According to HSE06-D3(BJ)//r²SCAN+rVV10, the etch step (*Si)(*SiF)2SiF + Cl(g) → (*Si)(*SiF)SiClF + *SiF• (Cl• breaking the Si-Si chain bond) on Si(110), with one F on each top Si atom (1.25 nm² cell) (remark: its k-points omit Γ, so the gap may be too wide; other bonds change too; the saddle covers only a later part of the step; the saddle may be that of another motion) has a calculated energy gap Eg of the thin slab with its surface states at the transition state of 0.55 eV. According to r²SCAN+rVV10, the etch step COF2(g) → COF (on 1 N) + F (on 1 Si) (COF2 breaking its C-F bond) on clean (101̄0)-oriented β-Si₃N₄ surface (simulation cell of 1.32 nm²) has a calculated pre-reaction bandgap of the thin slab with surface states of 1.86 eV, a calculated energy gap Eg of the thin slab with its surface states at the transition state of 1.29 eV and a calculated thin-slab energy gap with the products still on the surface, taking surface states into account of 1.94 eV. According to HSE06-D3(BJ)//r²SCAN+rVV10, the etch step (*O)3Si(CH3) + HF(g) + HF(g) → (*O)3SiF + CH4(g) + HF(g) (HF replacing CH3, with a second HF as the proton's relay) on α-cristobalite SiO₂(101) with 4.9 × 10¹⁴ Si-CH₃ cm⁻² (simulation cell of 1.63 nm²) has a calculated pre-reaction bandgap of the thin slab with surface states of 7.36 eV, a slab HOMO energy vs. vacuum before the reaction step of -8.14 eV, a slab LUMO energy vs. vacuum before the reaction step of -0.78 eV, a calculated energy gap Eg of the thin slab with its surface states at the transition state of 7.46 eV, a calculated Eg (thin slab with surface states, after the step, any gaseous product desorbed) of 7.51 eV and a highest occupied orbital energy ε_HOMO of the slab relative to E_vac (post-step, any volatile product removed) of -8.33 eV.